First-principles data

When Pt4La3 [R-3] (spin-restricted) is calculated with DFT (r2SCAN), the volumetric mass density is 12.19 g/cc, the cohesion energy is 6.16 eV atom⁻¹ and the electronic density of states at the Fermi level N(EF) is 0.46 per eV per atom.
We ran r²SCAN+U+rVV10 on TiSiP2TeO12 [P-1] and found that its volumetric mass density is 3.47 g/cc and its energy above the lowest-energy combination of other phases is 62 meV atom⁻¹.
When PaNaF6 [P42/m] is calculated with r²SCAN+rVV10, the volumetric mass density is 5.61 g/cc, the energy above the lowest-energy combination of other phases is -49 meV atom⁻¹ and the cohesion energy is 5.53 eV atom⁻¹.
We ran r²SCAN+rVV10 on chalcopyrite-type CuPN2 and found that its volumetric mass density is 5.36 g/cc, its energy above the lowest-energy combination of other phases is -14 meV atom⁻¹ and its cohesion energy is 4.64 eV atom⁻¹.
We ran DFT (r2SCAN) on SeS3 [P21] and found that its volumetric mass density is 2.40 g/cc, its energy above the lowest-energy combination of other phases is 41 meV atom⁻¹ and its cohesion energy is 2.81 eV atom⁻¹. Measurements on SeS3 (phase not stated) find a density of 2.44 g/cm³.
When CuHgBe2GaTe5 [C2] is calculated with r²SCAN+rVV10, the volumetric mass density is 6.22 g/cc, the energy above the lowest-energy combination of other phases is 29 meV atom⁻¹ and the cohesion energy is 3.12 eV atom⁻¹.
When CsCl-type ruthenium monosilicide is calculated with DFT (r2SCAN), the volumetric mass density is 8.67 g/cc, the energy above the lowest-energy combination of other phases is 10 meV atom⁻¹, the cohesion energy is 6.13 eV atom⁻¹ and the electronic density of states at the Fermi level N(EF) is 0.12 per eV per atom. Experiment gives it a density of 8.5 g/cm³ (β, B2).
We ran DFT (r2SCAN) on ordered ZrSe1.5S1.5 [Pm] and found that its volumetric mass density is 4.63 g/cc, its energy above the lowest-energy combination of other phases is 0 meV atom⁻¹ and its cohesion energy is 4.82 eV atom⁻¹.
When CaAl4O7 [C2/c] is calculated with DFT (r2SCAN), the volumetric mass density is 2.90 g/cc, the energy above the lowest-energy combination of other phases is 3 meV atom⁻¹ and the cohesion energy is 6.34 eV atom⁻¹. As measured, it has a density of 2.9 g/cm³.
We ran r²SCAN+rVV10 on tantalum(V) nitride [Cmcm] and found that its volumetric mass density is 10.00 g/cc, its energy above the lowest-energy combination of other phases is -71 meV atom⁻¹ and its cohesion energy is 7.44 eV atom⁻¹. Experiment gives Ta3N5 (Cmcm) a density of 9.85 g/cm³.
When Cu10Pt13Na10Cs2 [C2/m] is calculated with DFT (r2SCAN), the volumetric mass density is 9.08 g/cc, the energy above the lowest-energy combination of other phases is 40 meV atom⁻¹, the cohesion energy is 3.80 eV atom⁻¹ and the electronic density of states at the Fermi level N(EF) is 0.23 per eV per atom.
We ran r²SCAN+U+rVV10 on Cu2O [C2/m] and found that its volumetric mass density is 6.21 g/cc and its energy above the lowest-energy combination of other phases is 10 meV atom⁻¹. In the lab, Cu2O (Pn-3m) shows a density of 6 g/cm³ (293 to 298 K).
We ran r²SCAN+rVV10 on PdBi8O8Br12 [C2/m] and found that its volumetric mass density is 7.41 g/cc, its energy above the lowest-energy combination of other phases is 43 meV atom⁻¹ and its cohesion energy is 3.33 eV atom⁻¹.
We ran r²SCAN+rVV10 on In3Au7Pd8 [Amm2] and found that its volumetric mass density is 14.46 g/cc, its energy above the lowest-energy combination of other phases is 2 meV atom⁻¹, its cohesion energy is 4.22 eV atom⁻¹ and its electronic density of states at the Fermi level N(EF) is 0.20 per eV per atom.
We ran DFT (r2SCAN) on TiIn2O3 [Pnma] and found that its volumetric mass density is 5.06 g/cc, its energy above the lowest-energy combination of other phases is 111 meV atom⁻¹ and its cohesion energy is 5.07 eV atom⁻¹.
When Al5Cu2PtNi2 [R-3m] is calculated with DFT (r2SCAN), the volumetric mass density is 7.47 g/cc, the energy above the lowest-energy combination of other phases is 73 meV atom⁻¹, the cohesion energy is 4.64 eV atom⁻¹ and the electronic density of states at the Fermi level N(EF) is 0.28 per eV per atom.